DFT results

monoclinic ordered Sc0.125Al0.875N (Cm, No. 8), Nb_Al defect, atomically ordered alloy, substitution at the 2a Wyckoff site, 4 neighbouring N atoms, average site–N distance 1.91 Å
functional: DD-RSH-CAM
minimum Nb–N interatomic distance in charge state -1: 2.07 Å
off-centre displacement of the Nb atom at charge -1: 0.45 Å
minimum Nb–N interatomic distance in charge state -2: 2.10 Å
off-centre displacement of the Nb atom at charge -2: 0.56 Å